1. an O vacancy near the interface of amorphous Al2O3 on bixbyite In2O3(001), 2.5 Å into the bixbyite In2O3 from interface 2, total charge +1, reaction: H in the O vacancy → the vacancy + H on a nearby anion: HISS (remark: one path at one site in one model; not checked against measurements) forward reaction barrier 2.07 eV
2. antipolar orthorhombic (Pbca) Hf0.5Zr0.5O2 with V on 6.25% of the cation sites and N on 3.12% of the anion sites, stress-free, one quasi-random Hf15Zr15V2O62N2 cell: PBEsol (remark: not checked against measurements) shortest cell edge in the pseudocubic setting 4.988 Å, b_pc (a_pc ≤ b_pc ≤ c_pc) 5.047 Å, length of the longest pseudocubic cell edge 5.215 Å
3. Co_4 on single-layer WS2, unreacted with the surface: PBEsol (remark: the same calculation in r2SCAN+rVV10 missed its lab check) energy of the heaped or upright form less the flat-lying form -0.31 eV
4. α-cristobalite SiO2 (101) with silanol number α_OH = 4.9 nm⁻² (single silanols), C atom (in a molecule with no bond to the surface; bonded to 2 C and N) of intact adsorbed aniline, coverage 0.61 per nm²: r2SCAN on r2SCAN+rVV10 geometries C Bader charge (ground state) 0.27 e, final-state Bader charge of C, including the core-hole charge -0.85 e, adsorbate's uptake of Bader electrons in response to core ionisation (overstates the charge transfer) 0.07
5. Y vacancy on Al-terminated D019 Al3Y(10-11), ideal cut, lowest-energy termination: PBEsol (remark: not checked against measurements; its lowest form is Al vacancy plus Al on Y's site; this ideal face wouldn't be stable in equilibrium) effective formation energy for the stoichiometric composition of the bulk at 300 °C, relative to that bulk 0.54 eV
6. bixbyite In2O3 (space group Ia-3), Fe on In's site, charge 0, spin 5/2, on the In site with 6 O at a mean 2.19 Å, about C2 symmetry, nucleus: O with 1 Fe at 2.09 Å and 3 In at 2.16 to 2.24 Å, 2.09 Å from the atom with the most spin, mean of 2 alike: HSE06 Fermi contact hyperfine coupling a_iso of ¹⁷O -10.9 MHz, anisotropic ¹⁷O hyperfine coupling constant b (A∥ = a + 2b) -2.77 MHz, ¹⁷O quadrupole coupling constant 1.85 MHz, quadrupole asymmetry parameter 0.42, spin density integrated over the atom's Voronoi cell 0.105 electrons, net s-electron spin within the atom's projector augmented-wave sphere 0.007 electrons
7. amorphous HfO2 with 6.7 OH per nm², MoO2Cl2 adsorbed on a full inhibitor layer of acetylacetone (enol) (bound by Hacac + OH* → C5H7O2* + H2O; 3.3 per nm²), less one molecule per cell,, 1.19 nm² cell: HSE06-D3(BJ)//r2SCAN+rVV10 (remark: not checked against measurements; includes a rearrangement of the surface; one patch of a glass that a learned potential made) E_ads of the molecule (negative = bound) -1.42 eV
8. In-Ga-Zn oxide (amorphous, 1:2:1 metal atomic ratio), Ga atom (bonded to 5 O; 2.56 Å from the defect) at interstitial H (charge -1; as a hydroxyl; nearest metals Ga at 2.5 Å, Ga at 2.6 Å, Ga at 2.9 Å, Ga at 3.0 Å and Zn at 3.2 Å): r²SCAN (remark: such values missed their lab check; a learned potential made the glass; metals trap two of the electrons, and in HSE06 such forms are almost never as stable as charge +1) quadrupole interaction constant C_Q of the ⁷¹Ga nucleus -12.6 MHz, η (EFG) 0.79
9. one He atom on free-standing monolayer h-BN with a triangular nine-atom hole (six B and three N) whose 9 rim atoms each carry one H: r2SCAN+rVV10 ZPE correction (permeation TS minus free-gas reference) 0.014 eV
10. non-polar orthorhombic (Pbcn) HfO2 with Sr on 6.25% of the cation sites and compensating vacancies on 3.12% of the O sites, with the dopants filling adjacent cation planes in turn, normal to the polar phase's b axis, stress-free, Hf30Sr2O62 cell: HSE06 on r2SCAN+rVV10 geometries (remark: not checked against measurements) energy of the highest filled state with respect to the polar Pca2_1 phase's, with the anions as the alignment reference -0.43 eV, E_CBM − E_CBM(polar Pca21 phase), aligned at the anions -0.24 eV
11. SiN(CH3)2 adsorbed on W(110): rev-vdW-DF2 (remark: this method missed its lab check) reaction energy of formation from gaseous CH4, NH3, SiH4 and H2 -0.46 eV
12. a-InGaZnO4 at a low density of 4.75 g/cm³, In atom (neighbours O at 2.02, 2.06, 2.07 and 2.11 Å; nearest metal Ga at 3.13 Å; 2.48 Å from the defect) at an O vacancy (charge +2; the missing O was bonded to 1 In and 2 Ga; nearest metals In at 2.5 Å, Ga at 2.6 Å, Ga at 2.8 Å, Zn at 3.3 Å and Zn at 3.3 Å): HSE06 ΔSCF on r2SCAN geometries (remark: not checked against measurements; a learned potential made the glass; without the cell's charged background, about 0.2 eV higher per unit of positive charge) In 3d chemical shift in binding energy, referenced to the average of all In sites in the defect-free film 0.96 eV
13. Ge (Fd-3m) with Bi on 0.781% of the Ge sites (3.4×10²⁰ cm⁻³), periodic array of neutral dopants, at the undoped r2SCAN lattice, no spin-orbit coupling, conduction band edge taken at L: r²SCAN (remark: not checked against measurements) shift with doping of the lowest-lying state of the split conduction band minimum (CBM) -0.144 eV, spectral weight of the lowest level of the split conduction band edge 17 %, energy of the second-lowest split conduction-band-edge level in the doped crystal relative to the undoped edge -0.019 eV, fraction of conduction-band-edge spectral weight in the second lowest of the split levels 75 %
14. Si–N bond scission by water in the aqueous phase for silicon oxynitride modeled as the Si(OSiH3)2(OH)-NHSiH3 cluster, 3 further explicit waters, in pure water, associative path: PBE0-D3(BJ)/SMD//B3LYP-D4 (remark: this method missed its lab check) G(reactant complex) − G(separated reactants) at 25 °C 7.6 kJ/mol, first transition-state free energy referenced to the reactants at infinite separation (silicon–oxygen bond formation, 25 °C) 53.1 kJ/mol, Gibbs energy change from the separated reactants to the first intermediate (adduct) at 25 °C 51.2 kJ/mol, Gibbs free energy of the second intermediate (adduct) relative to the separated reactants at 25 °C 76.5 kJ/mol, relative Gibbs energy of intermediate 3 (adduct, 25 °C, separated reactants = 0) 25.9 kJ/mol, free energy of the product complex with respect to the isolated reactants at 25 °C -20.2 kJ/mol
15. β-Ga2O3 (C2/m) with Ge on 2.5% of the Ga sites (9.5×10²⁰ cm⁻³), periodic array of neutral dopants, site beside 4 O, at the undoped r2SCAN lattice, site symmetry m, no spin-orbit coupling: TASK on r2SCAN geometries (remark: not checked against measurements; another form is close in energy, and other methods may prefer it) free-electron-to-donor ratio n/N_D 1
16. indium solute at the Σ11[1-10](113) symmetrical tilt grain boundary in face-centered cubic copper, one solute atom per 0.85 nm²: RPBE (remark: the same calculation in r2SCAN missed its lab check) E_seg at the most favorable segregation site, relative to a substitutional site in bulk Cu (negative if bound) -0.31 eV
17. CH2C* + O* -> CHC* + OH* on Ru (10-15): harmonic transition-state theory on rev-vdW-DF2 (remark: this method missed its lab check on barriers) log10 of the forward rate constant in s⁻¹ at 200 °C, per site at unit coverages -1.3, log10 of the forward rate constant in s⁻¹ at 300 °C, per site at unit coverages 1.3, log10 of the forward rate constant in s⁻¹ at 400 °C, per site at unit coverages 3.1, lg(k_rev/s⁻¹) at 300 °C, site-normalised, unit coverages 0.1
18. reaction Rh(C2H4)2(acac)* + O* → Rh(CH3C(O)CHC(CH2)O)(C2H4)2* + OH* on Rh(111), acac: acetylacetonate: harmonic transition-state theory on optB88-vdW//rev-vdW-DF2 (remark: the same calculation in rev-vdW-DF2 missed its lab check on barriers) log10 of the forward rate constant in s⁻¹ at 200 °C, per site at unit coverages 3.0, log10 of the forward rate constant in s⁻¹ at 300 °C, per site at unit coverages 4.7, log10 of the forward rate constant in s⁻¹ at 400 °C, per site at unit coverages 6.0, lg(k_rev/s⁻¹) at 300 °C, site-normalised, unit coverages 3.6
19. Ca2MgPt2 (space group Immm), averaged over orientations, single crystal with fully diffuse surfaces: r2SCAN+SOC + a Boltzmann size-effect model (remark: not checked against measurements; its bulk resistivity comes from a calculation that missed its lab check) resistivity of a 5 nm wide square wire at 295 K 45.3 μΩ-cm, resistivity of a 10 nm wide square wire at 295 K 28.7 μΩ-cm, resistivity of a 20 nm wide square wire at 295 K 20.1 μΩ-cm, resistivity of a 50 nm wide square wire at 295 K 15.1 μΩ-cm
20. oxygen vacancy (V_O) with adjacent lanthanum-for-hafnium substitution (2 La for 2 Hf) near the interface of amorphous In2O3 with amorphous HfO2, 5.4 Å into the amorphous HfO2 from interface 1: HSE06 (remark: one site in one model; a metastable level; this method missed its lab check) +2/+1 trap level above the valence band edge of amorphous In2O3 1.82 eV, +1/0 trap level above the valence band edge of amorphous In2O3 0.55 eV
21. gas-phase dissociative electron attachment e⁻ + Hf(NMe2)3(OH) → Hf(NMe2)3⁻ + OH: PBE0-D3(BJ)//ωB97X-D3(BJ) (remark: not checked against measurements) reaction threshold energy from thermochemistry at 0 K 5.50 eV
22. free-standing β-Ga2O3 (-201) slab (C2/m phase) with 6 cation layers, indexed on a 12.2 × 3.0 × 5.8 Å cell, 2×1 cell, with 4 H2O taken up on each face per 45 Å² cell: r2SCAN+rVV10 (remark: not checked against measurements) d_1,2 (cation layers numbered from the surface, mean of both surfaces) 1.869 Å, d_2,3 (cation layers numbered from the surface, mean of both surfaces) 2.832 Å, d_3,4 (cation layers numbered from the surface, mean of both surfaces) 1.844 Å
23. pristine TiN(100), ordered monolayer of the sulfonic acid C12H26O3S (R-SO3H → RSO3* + ½ H2, R = dodecyl), 3.74 molecules per nm², 1 per cell: BEEF-vdW on rev-vdW-DF2 geometries (remark: not checked against measurements) reaction energy per molecule relative to the uncoated surface and gas-phase molecules (negative = favorable) -2.81 eV, work function Φ of the uncoated substrate 3.15 eV
24. C40 NbSi2 (space group P6222): HSE06 (remark: not checked against measurements) spin-summed Fermi surface area 15.0 Å⁻², average carrier speed at the Fermi level 5.71 ×10⁵ m/s, DOS at E_F 0.276 states/(eV atom)